First-principles data

r2SCAN+rVV10 gives Ba2Au2Bi in Immm a reflectance (450 nm) of 52 %, a reflectance (550 nm) of 50 %, a reflectance (633 nm) of 47 % and a reflectance (650 nm) of 48 %. DFT-r2SCAN gives BiPt6Mg in P4/mmm a reflectance (450 nm) of 62 %, a reflectance (550 nm) of 61 %, a reflectance (633 nm) of 59 % and a reflectance (650 nm) of 60 %. DFT-r2SCAN predicts that Mg4In5Bi in Pmmm has a reflectance (450 nm) of 86 %, a reflectance (550 nm) of 85 %, a reflectance (633 nm) of 84 % and a reflectance (650 nm) of 84 %. DFT-r2SCAN gives V6CS2 in C2/m a reflectance (450 nm) of 55 %, a reflectance (550 nm) of 58 %, a reflectance (633 nm) of 60 % and a reflectance (650 nm) of 60 %.